Relaxed structures from a DFT study of these cases:
- an O vacancy with added H near the interface of amorphous HfO2 on amorphous SiO2
- an O vacancy near the interface of amorphous HfO2 on amorphous SiO2

They can include metastable forms and reference structures, such as a clean host or a free molecule. Learned potentials proposed many of the starting structures, and made any amorphous part.

A periodic cell (HHf40O149Si35, charge -1), relaxed in r2SCAN:
225
Lattice="11 0 0 0 11 0 0 0 24.3671" pbc="T T T"
O 7.023 3.664 0.124
Si 8.042 2.379 0.196
Hf 7.956 7.416 0.159
Hf 3.24 10.749 0.292
O 1.094 3.333 0.603
O 0.796 8.592 0.599
O 7.09 1.208 0.86
Hf 4.307 7.569 0.937
O 9.326 2.835 1.108
Hf 10.521 4.713 1.148
O 8.649 5.788 1.321
O 6.206 8.124 1.266
Hf 10.75 10.216 1.312
O 1.47 0.26 1.414
O 9.01 8.712 1.457
Hf 7.365 10.154 1.551
O 3.539 9.335 1.845
O 3.917 0.882 1.904
O 9.136 0.226 2.061
Hf 2.188 2.171 2.109
O 0.504 5.989 2.346
O 4.124 3.334 2.371
O 3.319 6.747 2.477
Hf 5.631 1.957 2.625
O 7.377 2.941 2.9
O 5.9 10.874 2.895
Hf 7.722 4.944 2.99
O 0.247 1.833 3.134
O 0.146 9.133 3.074
Hf 9.277 1.986 3.196
O 9.74 4.217 3.234
Hf 1.57 7.643 3.304
O 1.795 3.794 3.368
O 5.79 5.46 3.373
O 7.667 9.312 3.414
Hf 3.75 4.976 3.53
Hf 3.671 10.515 3.527
Hf 9.352 8.294 3.676
O 2.559 1.139 4.007
O 8.179 6.648 4.026
Hf 0.282 5.091 4.379
O 2.721 8.861 4.415
O 8.286 0.689 4.505
O 5.363 1.794 4.571
O 10.905 7.126 4.621
O 2.162 6.088 4.652
Hf 6.715 10.249 4.892
Hf 1.113 2.131 5.078
O 4.728 10.231 5.142
O 7.432 4.423 5.186
O 3.832 4.023 5.291
O 9.864 2.544 5.358
Hf 6.559 6.348 5.411
O 6.211 8.307 5.395
O 0.191 0.348 5.622
O 9.22 8.88 5.614
O 4.562 6.357 5.696
O 1.218 4.008 5.829
O 10.034 5.303 6.085
Hf 4.173 8.411 6.122
Hf 9.197 0.631 6.312
Hf 4.435 2.369 6.258
Hf 8.723 3.846 6.546
Hf 2.756 5.306 6.629
O 2.438 1.794 6.664
Hf 9.813 7.234 6.719
O 7.359 10.786 6.764
O 2.869 9.845 6.94
O 7.793 6.466 7.036
Hf 0.947 10.151 7.005
O 4.825 0.697 7.323
O 0.546 8.214 7.311
O 8.376 2.024 7.508
O 5.917 3.013 7.525
O 3.124 7.14 7.523
O 5.028 8.859 7.848
O 10.037 10.521 7.842
O 3.425 3.817 7.996
O 1.205 5.617 7.966
Hf 6.588 1.064 8.217
O 0.13 2.935 8.191
O 8.843 4.357 8.525
Hf 1.951 2.338 8.649
O 1.464 0.21 8.654
O 5.637 5.87 8.729
Hf 3.734 10.557 8.685
O 9.72 6.764 8.751
Hf 1.664 7.424 9.024
Hf 10.807 4.683 9.159
Hf 7.747 6.151 9.247
Hf 5.192 3.986 9.344
Hf 4.824 7.637 9.43
O 6.983 8.02 9.482
O 5.722 10.668 9.451
O 3.107 8.879 9.581
O 8.223 0.54 9.716
O 3.495 1.428 9.682
Hf 10.36 10.572 9.803
O 6.098 2.193 10.033
O 0.476 8.848 10.044
O 7.075 4.405 10.201
O 3.213 6.433 10.174
Hf 8.219 2.76 10.311
O 1.469 3.674 10.381
O 0.625 6.163 10.402
Hf 7.178 9.77 10.466
O 10.922 1.124 10.805
O 9.14 9.297 10.794
O 9.901 3.756 10.853
O 4.068 3.884 11.006
O 5.306 8.675 11.202
O 8.639 6.491 11.251
Hf 10.338 7.627 11.307
Hf 4.306 1.885 11.565
Hf 2.34 5.408 11.649
Hf 0.327 2.699 11.9
O 4.15 10.901 11.884
O 8.262 2.209 12.203
O 7.123 10.836 12.238
Si 7.245 6.393 12.343
O 2.434 1.992 12.44
Si 4.5 9.443 12.386
O 1.13 7.005 12.519
H 6.521 10.272 12.915
Si 7.217 1.312 13.032
O 5.748 1.947 12.972
O 0.899 4.355 13.137
O 3.545 5.926 13.125
O 3.27 8.71 13.115
O 10.093 8.131 13.226
O 5.677 9.486 13.563
O 0.315 1.796 13.712
O 7.835 5.518 13.677
Si 1.848 1.351 13.854
Si 0.38 7.43 13.906
Si 6.752 8.201 13.924
O 1.941 10.759 13.947
Si 4.445 6.011 14.437
Si 2.495 9.33 14.399
O 7.741 0.802 14.47
O 5.654 7.114 14.532
O 9.623 3.965 14.61
Si 0.141 4.555 14.591
O 4.976 4.488 14.664
O 0.061 6.15 14.822
O 1.257 8.416 14.826
O 2.766 1.972 15.021
Si 8.283 4.786 15.03
O 7.712 9.083 14.969
Si 7.915 10.599 15.542
O 7.189 3.759 15.693
O 3.503 9.439 15.653
O 3.618 6.361 15.82
O 0.815 3.95 15.926
Si 5.597 3.819 15.997
O 4.975 2.354 16.334
O 8.633 5.823 16.261
O 9.347 10.818 16.283
Si 3.426 1.922 16.492
O 6.764 10.832 16.648
O 0.385 1.46 16.829
O 3.169 0.495 17.181
Si 0.976 2.955 17.179
Si 3.426 9.916 17.188
O 5.125 4.749 17.264
Si 4.358 6.189 17.253
Si 10.131 0.624 17.441
O 2.572 2.922 17.443
O 5.548 7.26 17.491
Si 8.852 5.752 17.861
O 2.382 9.012 18.028
O 4.794 9.724 17.979
Si 6.287 10.267 18.057
O 9.215 1.712 18.246
O 8.766 4.224 18.361
O 3.287 6.487 18.431
O 10.213 6.466 18.377
O 0.227 3.403 18.55
O 7.137 8.998 18.612
O 10.591 10.572 18.587
O 7.714 6.468 18.707
Si 6.521 7.501 18.755
Si 9.691 3.082 18.981
O 6.357 0.448 19.134
Si 2.622 7.816 19.105
O 1.22 7.383 19.696
Si 10.65 7.14 19.784
O 9.934 8.565 20.107
Si 10.04 10.173 20.058
O 5.818 7.204 20.176
O 3.52 8.364 20.358
O 8.616 10.835 20.398
Si 7.147 0.473 20.524
O 9.556 3 20.605
O 7.168 2.03 20.917
O 10.365 6.162 21.058
Si 4.631 7.541 21.212
O 0.052 10.796 21.166
Si 8.31 2.897 21.64
O 6.34 10.647 21.633
O 3.876 6.219 21.766
O 7.701 4.342 22.032
O 5.332 8.386 22.42
Si 10.55 6.624 22.609
O 0.907 7.583 22.556
Si 0.407 0.273 22.658
O 0.903 1.834 22.663
O 2.515 4.076 22.806
O 5.135 4.173 22.764
Si 3.805 5.092 22.942
Si 6.054 9.761 22.927
O 8.628 2.134 23.054
O 9.289 7.482 23.098
O 1.715 10.262 23.064
Si 6.619 4.62 23.22
Si 1.851 2.809 23.578
Si 1.569 8.621 23.567
O 10.731 5.411 23.677
O 6.67 6.148 23.668
O 7.377 9.454 23.836
O 10.36 10.896 23.801
O 3.146 8.525 23.887
O 5.054 10.545 23.923
O 2.946 1.824 24.251
O 3.852 5.857 24.357

A periodic cell (HHf40O149Si35, charge -1), relaxed in r2SCAN:
225
Lattice="11 0 0 0 11 0 0 0 24.3671" pbc="T T T"
O 7.009 3.674 0.032
O 3.894 5.832 0.048
Si 8.017 2.384 0.129
Hf 7.957 7.419 0.142
Hf 3.223 10.758 0.283
O 1.079 3.329 0.599
O 0.789 8.616 0.569
O 7.075 1.228 0.84
O 9.303 2.847 1.043
Hf 4.291 7.586 0.95
Hf 10.508 4.724 1.129
O 8.633 5.791 1.306
O 6.196 8.097 1.259
Hf 10.739 10.227 1.288
O 1.46 0.27 1.384
O 9.004 8.717 1.461
Hf 7.358 10.17 1.548
O 3.905 0.892 1.89
O 3.493 9.339 1.851
O 9.123 0.24 2.031
Hf 2.174 2.175 2.099
O 0.505 5.996 2.329
O 4.114 3.344 2.37
O 3.315 6.764 2.492
Hf 5.623 1.974 2.62
O 7.364 2.975 2.873
O 5.88 10.89 2.885
Hf 7.715 4.974 2.991
O 0.24 1.834 3.097
O 0.148 9.162 3.052
Hf 9.273 2.007 3.151
O 9.733 4.231 3.204
Hf 1.568 7.67 3.3
O 1.782 3.786 3.381
O 5.78 5.482 3.385
O 7.664 9.352 3.417
Hf 3.745 4.986 3.53
Hf 3.654 10.53 3.522
Hf 9.352 8.329 3.668
O 2.546 1.148 3.986
O 8.174 6.687 4.011
Hf 0.274 5.119 4.367
O 2.709 8.879 4.431
O 8.274 0.725 4.469
O 5.375 1.821 4.576
O 2.156 6.101 4.645
O 10.91 7.162 4.594
Hf 6.689 10.297 4.885
Hf 1.113 2.164 5.058
O 4.703 10.277 5.147
O 7.437 4.469 5.195
O 9.906 2.56 5.301
O 3.836 4.048 5.298
Hf 6.549 6.395 5.402
O 6.183 8.348 5.356
O 0.218 0.362 5.615
O 9.246 8.927 5.613
O 4.56 6.39 5.713
O 1.208 4.038 5.829
O 10.021 5.367 6.052
Hf 4.16 8.45 6.124
Hf 9.208 0.619 6.261
Hf 4.457 2.398 6.274
Hf 8.759 3.844 6.507
O 2.455 1.828 6.647
Hf 2.742 5.332 6.626
Hf 9.809 7.285 6.733
O 7.356 10.801 6.755
O 7.777 6.591 7.03
O 2.88 9.895 6.969
Hf 0.956 10.194 7.03
O 4.857 0.735 7.347
O 0.544 8.253 7.319
O 8.376 2.03 7.386
O 3.105 7.17 7.519
O 5.925 3.038 7.571
O 5.043 8.886 7.84
O 10.036 10.573 7.848
O 3.425 3.857 7.996
O 1.17 5.641 7.958
Hf 6.647 1.109 8.229
O 0.127 2.943 8.17
O 8.849 4.448 8.429
Hf 1.962 2.37 8.627
O 1.452 0.264 8.677
O 5.601 5.894 8.734
Hf 3.767 10.604 8.71
O 9.686 6.859 8.812
Hf 1.663 7.443 9.021
Hf 10.78 4.66 9.146
Hf 7.721 6.169 9.177
Hf 5.178 4.009 9.369
Hf 4.814 7.683 9.418
O 5.772 10.688 9.448
O 6.923 7.975 9.579
O 3.107 8.914 9.565
O 3.499 1.484 9.67
O 8.25 0.715 9.758
Hf 10.359 10.623 9.814
O 0.478 8.879 10.042
O 6.055 2.227 10.105
O 7.068 4.47 10.217
O 3.196 6.47 10.186
O 1.45 3.684 10.369
O 0.598 6.153 10.379
Hf 8.093 2.717 10.601
Hf 7.137 9.802 10.582
O 9.115 9.311 10.705
O 10.926 1.086 10.938
O 9.849 3.719 10.851
O 4.052 3.935 11.039
Hf 10.308 7.623 11.203
O 8.509 6.562 11.294
O 5.296 8.648 11.254
Hf 4.282 1.891 11.593
Hf 2.339 5.436 11.66
O 4.133 10.9 11.797
Hf 0.337 2.733 11.898
H 6.187 6.105 12.019
O 7.18 10.801 12.24
Si 4.493 9.477 12.414
O 2.423 2.047 12.467
O 8.113 2.225 12.459
O 1.073 7.038 12.472
Si 7.455 6.612 12.599
O 3.159 8.769 13
Si 7.089 1.134 13.148
O 5.636 1.83 13.052
O 0.896 4.413 13.112
O 3.525 5.965 13.169
O 9.945 8.01 13.153
O 7.915 5.548 13.748
O 5.534 9.465 13.67
O 1.701 10.779 13.71
O 0.318 1.957 13.776
Si 0.28 7.408 13.847
Si 1.806 1.366 13.851
Si 6.625 8.315 14.04
Si 2.31 9.394 14.226
Si 4.423 6.006 14.488
O 7.561 0.731 14.642
Si 0.172 4.545 14.595
O 5.674 7.067 14.584
O 9.652 3.961 14.696
O 4.959 4.476 14.673
O 1.106 8.469 14.724
O 0.054 6.144 14.812
O 2.802 1.758 15.049
Si 8.328 4.796 15.11
O 7.668 9.069 15.071
O 3.278 9.629 15.475
Si 8.056 10.562 15.634
O 7.197 3.793 15.72
O 0.914 3.959 15.904
O 3.621 6.348 15.883
Si 5.599 3.781 15.988
O 9.615 10.845 16.044
O 5.038 2.284 16.276
O 8.655 5.866 16.306
Si 3.497 1.841 16.507
O 0.537 1.445 16.819
Si 3.531 9.907 17.02
O 7.385 10.742 17.086
Si 1.077 2.956 17.158
O 3.306 0.469 17.324
Si 10.236 0.616 17.334
O 5.082 4.647 17.279
Si 4.302 6.074 17.331
O 5.079 9.66 17.288
O 2.675 2.918 17.4
O 5.478 7.117 17.706
Si 8.918 5.777 17.897
O 2.636 8.941 17.945
O 9.312 1.731 18.101
Si 6.337 10.147 18.122
O 8.862 4.237 18.343
O 10.277 6.519 18.374
O 0.314 3.395 18.527
O 3.171 6.341 18.467
O 10.582 10.555 18.52
O 7.779 6.457 18.77
Si 9.768 3.058 18.922
Si 6.474 7.324 18.95
O 6.896 8.879 18.958
Si 2.688 7.782 19.071
O 6.052 0.288 19.224
O 1.238 7.594 19.687
Si 10.686 7.223 19.778
Si 9.976 10.213 19.989
O 9.888 8.604 20.093
O 8.515 10.858 20.207
O 3.686 8.314 20.253
O 5.836 6.856 20.358
Si 7.049 0.478 20.478
O 9.572 2.936 20.541
O 7.145 2.059 20.751
O 10.417 6.208 21.027
O 10.94 10.86 21.132
Si 4.652 7.481 21.26
Si 8.29 2.872 21.544
O 6.403 10.774 21.759
O 7.702 4.327 21.937
O 3.741 6.298 21.875
O 5.363 8.436 22.371
O 0.926 7.586 22.541
Si 0.371 0.288 22.623
O 0.886 1.846 22.645
Si 10.566 6.637 22.594
O 5.126 4.235 22.684
O 2.506 4.087 22.833
O 8.561 2.102 22.97
Si 3.786 5.105 22.982
Si 6.071 9.783 22.956
O 1.69 10.272 23.008
Si 6.629 4.638 23.128
O 9.31 7.496 23.093
Si 1.568 8.642 23.54
Si 1.834 2.807 23.573
O 6.714 6.166 23.576
O 10.733 5.415 23.654
O 10.344 10.911 23.782
O 3.146 8.544 23.872
O 7.393 9.446 23.853
O 5.068 10.509 23.992
O 2.939 1.822 24.225

A periodic cell (HHf40O149Si35, charge -1), relaxed in r2SCAN:
225
Lattice="11 0 0 0 11 0 0 0 24.3671" pbc="T T T"
O 7.068 3.65 0.132
Si 8.071 2.353 0.225
Hf 8.056 7.375 0.179
Hf 3.296 10.756 0.282
O 1.204 3.304 0.579
O 0.859 8.631 0.564
O 7.111 1.2 0.907
Hf 4.355 7.601 0.951
O 9.382 2.801 1.098
Hf 10.612 4.658 1.188
O 8.728 5.739 1.324
O 6.276 8.065 1.271
Hf 10.819 10.23 1.316
O 1.549 0.268 1.364
O 9.075 8.676 1.491
Hf 7.375 10.108 1.559
O 3.966 0.876 1.886
O 3.502 9.307 1.864
O 9.169 0.184 2.057
Hf 2.259 2.179 2.109
O 4.205 3.317 2.392
O 0.534 5.994 2.364
O 3.369 6.725 2.467
Hf 5.697 1.926 2.608
O 7.439 2.928 2.903
O 5.896 10.823 2.883
Hf 7.791 4.929 2.998
O 0.308 1.796 3.093
O 0.22 9.116 3.059
Hf 9.324 1.942 3.195
O 9.795 4.181 3.239
O 1.846 3.812 3.307
Hf 1.638 7.624 3.308
O 5.857 5.454 3.363
O 7.678 9.29 3.417
Hf 3.708 10.498 3.521
Hf 3.806 4.967 3.558
Hf 9.393 8.312 3.636
O 2.61 1.129 3.978
O 8.227 6.656 4.02
Hf 0.308 5.064 4.398
O 2.783 8.831 4.44
O 8.307 0.653 4.486
O 5.478 1.725 4.561
O 2.168 6.066 4.639
O 10.909 7.106 4.638
Hf 6.72 10.26 4.894
Hf 1.138 2.071 5.07
O 7.468 4.421 5.196
O 4.733 10.265 5.167
O 9.938 2.446 5.284
O 3.912 3.976 5.3
Hf 6.541 6.347 5.35
O 6.192 8.31 5.364
O 0.292 0.268 5.642
O 4.519 6.384 5.553
O 9.317 8.999 5.566
O 1.283 3.963 5.771
O 10.024 5.22 6.118
Hf 4.204 8.437 6.136
Hf 4.52 2.262 6.227
Hf 9.255 0.419 6.279
Hf 8.74 3.675 6.486
O 2.51 1.755 6.602
Hf 2.807 5.289 6.598
Hf 9.888 7.256 6.593
O 7.392 10.68 6.768
O 7.831 6.674 6.902
O 2.964 9.855 6.981
Hf 1.056 10.185 7.108
O 0.623 8.229 7.271
O 4.951 0.653 7.402
O 8.459 1.865 7.399
O 5.941 2.986 7.465
O 3.207 7.103 7.554
O 1.188 5.603 7.854
O 5.073 8.883 7.907
O 10.178 10.51 7.921
O 0.157 2.973 8.003
O 3.403 3.84 7.975
Hf 6.742 1.027 8.315
O 5.561 5.836 8.345
O 8.573 4.303 8.451
Hf 1.962 2.354 8.559
O 9.742 6.742 8.57
O 1.695 0.289 8.707
Hf 3.806 10.564 8.773
Hf 7.69 6.197 8.943
Hf 10.643 4.658 8.986
Hf 1.626 7.341 8.982
Hf 5.161 3.976 9.228
Hf 4.72 7.528 9.335
O 3.057 8.803 9.535
O 3.72 1.62 9.554
O 6.84 7.884 9.572
O 8.185 10.997 9.617
O 5.706 10.783 9.668
O 6.576 2.487 9.858
Hf 10.126 10.281 9.912
O 0.328 8.601 10.023
O 3.196 6.306 10.159
O 0.634 5.929 10.26
O 1.473 3.425 10.359
O 6.599 4.984 10.356
O 9.953 3.309 10.477
Hf 7.063 9.608 10.572
Hf 8.021 3.608 10.73
O 8.961 5.67 10.676
O 8.966 8.888 10.893
O 10.897 0.638 11.027
O 4.049 3.821 10.982
Hf 10.199 7.22 11.172
O 5.2 8.617 11.293
Hf 4.069 1.815 11.522
Hf 2.23 5.143 11.49
O 3.781 10.789 11.6
Hf 0.213 2.414 11.78
H 7.427 6.635 12.041
O 8.201 2.253 12.232
O 2.28 1.941 12.441
O 0.997 6.882 12.361
Si 4.265 9.457 12.351
O 7.364 10.578 12.554
O 5.685 1.682 12.668
O 0.522 4.191 12.93
Si 7.192 1.257 12.99
O 9.768 7.524 13.137
O 3.057 8.657 13.078
O 3.039 5.377 13.271
Si 6.876 7.038 13.327
O 5.286 6.689 13.353
O 0.174 1.737 13.739
Si 6.814 9.379 13.699
O 5.242 9.792 13.654
Si 0.234 7.221 13.761
Si 1.714 1.351 13.891
O 1.895 10.781 13.99
Si 4.267 5.753 14.191
Si 2.243 9.267 14.342
O 9.312 4.226 14.391
Si 10.944 4.444 14.443
O 7.49 6.155 14.542
O 7.525 1.234 14.577
O 5.008 4.37 14.628
O 0.882 8.46 14.564
O 0.254 5.991 14.793
O 2.711 2.044 14.953
O 7.561 9.694 15.089
Si 8.23 4.971 15.337
O 3.889 6.515 15.596
Si 7.851 0.157 15.733
O 3.102 9.285 15.706
O 0.459 3.707 15.801
O 7.163 3.911 15.969
Si 5.548 3.859 16.061
O 9.362 0.216 16.264
O 4.942 2.386 16.348
Si 3.373 2.011 16.422
O 9.019 5.665 16.551
O 6.883 0.338 17
O 3.158 0.575 17.088
O 0.501 1.415 17.07
Si 4.458 6.343 17.105
Si 3.337 9.992 17.119
Si 0.916 2.994 17.163
O 4.947 4.801 17.246
O 2.525 3.077 17.306
O 5.807 7.199 17.364
Si 10.144 0.71 17.579
O 4.853 9.745 17.582
Si 9.079 5.78 18.137
Si 6.214 10.389 18.108
O 3.377 6.821 18.207
O 2.388 9.302 18.229
O 9.288 1.817 18.411
O 0.251 3.539 18.546
O 10.486 6.444 18.537
O 7.123 9.115 18.515
O 10.414 10.498 18.604
Si 6.656 7.575 18.685
O 8.794 4.347 18.818
O 7.988 6.737 18.761
Si 2.735 8.002 19.129
Si 9.798 3.155 19.175
O 6.037 0.275 19.436
O 1.426 7.452 19.828
Si 10.864 7.156 19.93
O 5.905 7.217 20.07
Si 9.97 10.139 20.123
O 10.068 8.537 20.247
O 3.709 8.476 20.345
O 8.475 10.662 20.435
Si 7.089 0.464 20.642
O 7.335 2.046 20.783
O 9.769 2.946 20.789
O 10.543 6.115 21.135
Si 4.783 7.584 21.171
O 10.963 10.895 21.165
Si 8.41 2.85 21.678
O 4.011 6.269 21.725
O 6.377 10.928 21.973
O 7.802 4.296 22.053
O 5.509 8.452 22.343
Si 0.445 0.307 22.648
O 0.985 1.853 22.639
O 1.039 7.533 22.59
O 5.217 4.196 22.737
Si 10.684 6.581 22.686
O 2.613 4.103 22.786
Si 3.899 5.134 22.906
Si 6.17 9.765 23.046
O 1.754 10.271 22.991
O 8.6 2.038 23.077
Si 6.704 4.608 23.216
O 9.423 7.444 23.15
Si 1.963 2.811 23.544
Si 1.649 8.649 23.544
O 6.779 6.142 23.629
O 10.851 5.362 23.732
O 10.43 10.933 23.817
O 3.233 8.582 23.853
O 7.533 9.402 23.856
O 3.072 1.8 24.158
O 5.218 10.354 24.215
O 3.936 5.917 24.31

A periodic cell (HHf40O149Si35, net moment 1 μB), relaxed in r2SCAN:
225
Lattice="11 0 0 0 11 0 0 0 24.3671" pbc="T T T"
Si 8.046 2.35 0.227
O 7.071 3.674 0.176
Hf 8.062 7.385 0.172
Hf 3.307 10.752 0.251
O 1.236 3.295 0.638
O 0.805 8.668 0.559
O 7.068 1.209 0.904
Hf 4.35 7.607 0.944
O 9.37 2.786 1.098
Hf 10.598 4.637 1.167
O 1.591 0.244 1.339
O 8.749 5.739 1.326
O 6.27 8.065 1.287
Hf 10.812 10.276 1.366
O 9.056 8.673 1.502
Hf 7.323 10.093 1.538
O 3.956 0.875 1.889
O 3.495 9.293 1.863
O 9.093 0.159 2.052
Hf 2.217 2.102 2.135
O 0.577 5.889 2.397
O 4.112 3.333 2.468
O 3.369 6.712 2.481
Hf 5.658 1.935 2.601
O 7.407 2.926 2.904
O 5.881 10.831 2.89
O 0.247 1.582 3.03
Hf 7.807 4.911 2.977
O 0.223 9.082 3.066
Hf 9.299 1.907 3.179
O 9.773 4.154 3.231
Hf 1.63 7.585 3.338
O 5.874 5.466 3.369
O 7.657 9.286 3.421
Hf 3.718 10.457 3.508
O 1.636 3.575 3.562
Hf 3.904 5.025 3.611
Hf 9.374 8.311 3.617
O 2.577 1.037 3.972
O 8.231 6.645 4.016
Hf 0.268 5.008 4.415
O 8.303 0.655 4.508
O 2.799 8.776 4.456
O 5.47 1.725 4.557
O 10.902 7.071 4.622
O 2.161 5.979 4.663
Hf 6.715 10.266 4.891
Hf 1.131 2.002 5.051
O 9.986 2.458 5.242
O 7.483 4.419 5.198
O 4.731 10.256 5.171
O 3.894 3.959 5.32
Hf 6.596 6.356 5.368
O 6.211 8.311 5.384
O 4.543 6.369 5.521
O 0.295 0.204 5.623
O 9.336 9 5.562
O 1.288 3.913 5.916
O 10.044 5.197 6.133
Hf 4.237 8.44 6.15
Hf 4.545 2.248 6.234
Hf 9.271 0.342 6.277
Hf 8.746 3.632 6.475
O 2.525 1.722 6.579
Hf 2.881 5.312 6.628
Hf 9.93 7.264 6.578
O 7.407 10.645 6.776
O 7.877 6.704 6.901
O 3.003 9.842 7.008
Hf 1.101 10.188 7.114
O 0.661 8.23 7.263
O 4.979 0.645 7.412
O 8.52 1.822 7.392
O 5.999 2.968 7.446
O 3.263 7.107 7.561
O 0.234 3.051 7.813
O 1.235 5.621 7.84
O 5.112 8.879 7.928
O 10.222 10.49 7.929
O 3.46 3.82 7.964
Hf 6.782 1.004 8.314
O 5.604 5.826 8.325
O 8.594 4.303 8.411
Hf 2.044 2.349 8.552
O 9.786 6.719 8.553
O 1.735 0.306 8.712
Hf 3.851 10.554 8.803
Hf 10.659 4.709 8.948
Hf 7.721 6.189 8.935
Hf 1.667 7.351 8.992
Hf 5.223 3.958 9.222
Hf 4.76 7.519 9.348
O 3.77 1.632 9.541
O 3.091 8.794 9.55
O 6.881 7.867 9.586
O 8.22 10.973 9.619
O 5.752 10.778 9.675
O 6.633 2.478 9.845
Hf 10.151 10.258 9.919
O 0.356 8.584 10.023
O 3.222 6.293 10.141
O 0.663 5.921 10.24
O 9.993 3.245 10.34
O 1.491 3.404 10.289
O 6.647 4.969 10.342
Hf 7.098 9.594 10.592
Hf 8.079 3.59 10.717
O 9.018 5.633 10.653
O 8.995 8.863 10.9
O 10.94 0.608 11.019
O 4.083 3.81 10.952
Hf 10.232 7.204 11.18
O 5.231 8.598 11.285
Hf 4.116 1.818 11.526
Hf 2.254 5.127 11.473
O 3.827 10.79 11.548
Hf 0.233 2.397 11.737
O 8.285 2.227 12.203
H 7.424 6.542 12.193
O 1.036 6.872 12.341
Si 4.295 9.461 12.326
O 2.306 1.953 12.407
O 5.756 1.692 12.638
O 7.418 10.572 12.572
O 0.53 4.193 12.859
Si 7.258 1.257 12.985
O 3.069 8.676 13.028
O 9.808 7.508 13.131
O 3.104 5.369 13.211
O 5.306 6.748 13.545
Si 6.909 7.033 13.472
O 5.269 9.811 13.621
O 0.192 1.753 13.691
Si 6.839 9.399 13.738
Si 0.279 7.207 13.75
Si 1.733 1.369 13.866
O 1.894 10.795 13.943
Si 4.243 5.744 14.241
O 9.299 4.231 14.281
Si 2.263 9.285 14.3
Si 10.939 4.425 14.384
O 0.92 8.451 14.544
O 7.576 1.264 14.574
O 5.005 4.371 14.663
O 7.555 6.204 14.716
O 0.292 5.96 14.754
O 2.728 2.071 14.921
O 7.55 9.751 15.138
Si 8.28 4.907 15.353
O 3.689 6.416 15.627
O 3.154 9.317 15.634
O 0.439 3.659 15.727
Si 7.92 0.211 15.753
O 7.168 3.88 15.97
Si 5.552 3.871 16.1
O 9.448 0.263 16.238
Si 3.331 2.044 16.424
O 4.909 2.411 16.405
O 9.231 5.367 16.562
Si 3.38 10.041 17.044
O 7.064 0.434 17.091
O 3.031 0.604 17.052
Si 4.239 6.3 17.148
O 0.5 1.476 17.16
Si 0.876 3.061 17.154
O 2.491 3.147 17.274
O 4.998 4.866 17.267
O 4.934 10.003 17.374
O 5.349 7.426 17.48
Si 10.126 0.776 17.61
Si 8.992 5.785 18.086
O 2.52 9.246 18.146
Si 6.252 10.483 18.101
O 3.074 6.601 18.238
O 7.676 6.651 18.178
O 9.252 1.919 18.383
O 0.178 3.674 18.499
O 7.034 9.127 18.531
O 10.253 6.649 18.566
Si 6.494 7.602 18.602
O 10.341 10.567 18.658
O 8.739 4.465 18.981
Si 2.667 7.941 19.084
Si 9.756 3.24 19.185
O 5.986 0.326 19.444
O 1.28 7.671 19.805
Si 10.743 7.279 19.955
O 6.012 7.162 20.092
O 3.737 8.342 20.245
Si 9.887 10.219 20.177
O 9.915 8.618 20.349
O 8.402 10.763 20.468
Si 7.004 0.536 20.673
O 7.25 2.117 20.825
O 9.74 2.942 20.792
O 10.53 6.165 21.121
Si 4.82 7.527 21.131
O 10.897 10.951 21.215
Si 8.385 2.876 21.687
O 4.047 6.227 21.717
O 6.298 10.961 21.997
O 7.819 4.332 22.101
O 5.474 8.459 22.306
O 1.06 7.513 22.612
Si 0.415 0.341 22.686
O 0.962 1.884 22.685
Si 10.704 6.566 22.684
O 2.612 4.107 22.813
O 5.221 4.177 22.785
Si 3.906 5.125 22.919
Si 6.153 9.75 23.029
O 1.724 10.288 22.991
O 8.567 2.043 23.08
O 9.448 7.42 23.178
Si 6.703 4.622 23.25
Si 1.975 2.815 23.571
Si 1.617 8.667 23.553
O 10.868 5.327 23.714
O 6.754 6.158 23.663
O 7.528 9.38 23.82
O 3.207 8.607 23.863
O 10.421 10.984 23.881
O 3.089 1.785 24.141
O 3.922 5.931 24.311
O 5.245 10.297 24.265
